Calculated properties

| Formula | Symmetry | Theory | Result | lab value |
|---|---|---|---|---|
| MgHf2Zr | P4mm | r2SCAN meta-GGA | heat of formation 0.03 eV/atom | - |
| HfMoAl<sub>6</sub> | P4/mmm, No. 123 | r2SCAN meta-GGA | mean ε2 over 800–2500 nm (interband only, no Drude term) 19 | - |
| MnVCl6 | P1 | HSE06 hybrid DFT | theoretical lowest direct bandgap 1.53 eV | - |
| Zr<sub>5</sub>Fe<sub>4</sub>Cu | P4/mmm, No. 123 | r2SCAN meta-GGA | largest spin magnetic moment in an atom-centered sphere 1.97 Bohr magnetons | - |
| La<sub>2</sub>MgAg<sub>3</sub> | P-3m1, No. 164 | r2SCAN meta-GGA | intraband plasma frequency 2.73 eV; rms electron group velocity at E<sub>F</sub> 3.09 ×10⁵ m/s; interconnect figure of merit ρλ 21.7 ×10⁻¹⁶ Ω m²; smallest principal plasma frequency 2.41 eV; Drude plasma energy (maximum over directions) 3.27 eV; resistivity scaling figure of merit ρλ for the best axis 16.7 ×10⁻¹⁶ Ω m² | - |
| tetragonal CeRu2P2 | No. 139 | r2SCAN meta-GGA | Ce 5d electron count per atom (filled states) 2.3; occupied Ce 5d band center relative to the Fermi level -3.34 eV; Ce 4f electron count per atom (filled states) 1.1; occupied Ce 4f band center relative to the Fermi level -0.67 eV; Ru 4d electron count per atom (filled states) 7.4; occupied Ru 4d band center relative to the Fermi level -3.27 eV | - |
| ScAg3Au12 | P4/mmm | r2SCAN meta-GGA | unscreened Drude plasma energy 5.80 eV; lowest principal unscreened plasma frequency 4.97 eV; plasmonic quality factor −ε<sub>1</sub>/ε<sub>2</sub> at 633 nm 2.7; opaque-surface solar absorptance α<sub>sol</sub> 25 %; luminous transmittance T<sub>lum</sub> for a 10 nm thin film 48 %; width of the hyperbolic frequency range 0.00 eV | - |
| ZnCrAs<sub>2</sub>O<sub>7</sub> | P2<sub>1</sub>/c, No. 14 | r2SCAN+U | mean Bader basin volume V<sub>Bader</sub> of Zn 9.3 Å^3; mean Bader basin volume V<sub>Bader</sub> of Cr 11.6 Å^3; mean Bader basin volume V<sub>Bader</sub> of As 7.5 Å^3; mean Bader basin volume V<sub>Bader</sub> of O 14.3 Å^3 | - |
| ordered AlSb<sub>0.125</sub>As<sub>0.875</sub> | F-43m, No. 216 | HSE06 hybrid DFT | theoretical E<sub>g</sub> (with SOC) 1.51 eV | - |
| Ba3RhO6 | C2/m | r2SCAN meta-GGA | spacing between the uppermost valence band and the next one of like spin 0.11 eV | - |
| LiEuGdTe<sub>3</sub> | C2/m, No. 12 | r2SCAN+rVV10 | size of the spin moment per europium atom with spin-orbit interaction included 6.86 Bohr magnetons; size of the spin moment per gadolinium atom with spin-orbit interaction included 7.01 Bohr magnetons | - |
| ordered Mg<sub>2.5</sub>Zn<sub>0.5</sub>PdIn | P4/mbm, No. 127 | r2SCAN meta-GGA | ρλ product along the least favorable axis 23.8 ×10⁻¹⁶ Ω m² | - |
| Sm<sub>3</sub>CuGeS<sub>7</sub> | P6<sub>3</sub>, No. 173 | r2SCAN meta-GGA | rigidity modulus 36.5 GPa; Young's modulus of elasticity 93.4 GPa; transverse contraction ratio 0.28; ρ 5.28 g/cc; bulk modulus B 70.3 GPa; universal anisotropy 0.35 | density = 5.382 g/cm³ (hexagonal, calculated from X-ray cell) |
| V<sub>2</sub>Pd<sub>9</sub>Sb | P4/mmm, No. 123 | r2SCAN meta-GGA | V 3d electron count per atom (filled states) 3.6; occupied V 3d band center relative to the Fermi level -1.88 eV; Pd 4d electron count per atom (filled states) 9.3; occupied Pd 4d band center relative to the Fermi level -3.10 eV; Sb 5s electron count per atom (filled states) 1.6; occupied Sb 5s band center relative to the Fermi level -10.00 eV | - |
| cubic Laves phase NdMg<sub>2</sub> | - | r2SCAN meta-GGA | elastic stiffness constant C<sub>11</sub> 59.3 GPa; elastic stiffness constant C<sub>12</sub> 31.1 GPa; elastic stiffness constant C<sub>44</sub> 27.5 GPa | - |
| CuZn<sub>2</sub>Ga<sub>6</sub> | R3, No. 146 | r2SCAN meta-GGA | ρλ product along the least favorable axis 11.5 ×10⁻¹⁶ Ω m² | - |
| Ta<sub>6</sub>Rh<sub>5</sub>Pt | Immm, No. 71 | r2SCAN meta-GGA | d<sub>NN</sub>(Ta–Rh) 2.77 angstrom; d<sub>NN</sub>(Ta–Pt) 2.82 angstrom | - |
| CaTa<sub>2</sub>O(P<sub>4</sub>O<sub>13</sub>)(P<sub>2</sub>O<sub>7</sub>) | C2/m, No. 12 | r2SCAN meta-GGA | DOS effective mass m<sub>d</sub>* of the conduction band 4.7 m0; effective density of states for electrons at T = 300 K 2.5e+20 cm⁻³; energy offset of the second conduction band from the first 0.38 eV; hole effective mass 4.7 m0; hole density-of-states effective mass 8.5 m0; effective DOS N<sub>v</sub> (T = 300 K) 6.2e+20 cm⁻³ | - |
| C<sub>11</sub>H<sub>10</sub>Cl<sub>2</sub>CuIN<sub>2</sub>S<sub>2</sub> | P-1, No. 2 | r2SCAN+rVV10 | bulk-to-shear modulus ratio 2.65; longitudinal elastic wave velocity (v<sub>l</sub>) 2.93 km/s; sound velocity v<sub>T</sub> (shear mode) 1.47 km/s; Debye-averaged speed of sound 1.65 km/s; Debye temperature T<sub>D</sub> 205 K; minimum lattice thermal conductivity κ<sub>min</sub> 0.57 W/(m K) | - |
| Sr | Fm-3m, No. 225 | r2SCAN meta-GGA | relative change in magnetic moment per unit volumetric strain, (dM/M)/(dV/V) 0.10; bulk modulus B 12.4 GPa | bulk modulus = 11.61 GPa (fcc, 298 K, annealed) |
| Sr<sub>2</sub>La<sub>3</sub>Co<sub>4</sub>FeO<sub>15</sub> | R3m, No. 160 | r2SCAN+U | principal component of the electric field gradient at the iron site 0.03 ×10²¹ V/m² | - |
| BaSrZnP2 | Cmc21 | r2SCAN+rVV10 | effective mass of electrons 0.37 m0 | - |
| 3R-NbSe<sub>2</sub> | R3m, No. 160 | r2SCAN+rVV10 | rigidity modulus 26.6 GPa; Young's modulus of elasticity 66.7 GPa; transverse contraction ratio 0.25; ρ 6.17 g/cc; bulk modulus B 36.2 GPa; universal anisotropy 3.4 | NbSe2 (4H): density = 6.46 g/cm³; NbSe2 (P63/mmc): bulk modulus = 41 GPa |
| SrSc(BO<sub>3</sub>)<sub>2</sub> | R-3, No. 148 | HSE06 hybrid DFT | theoretical E<sub>gap</sub> 0.00 eV | - |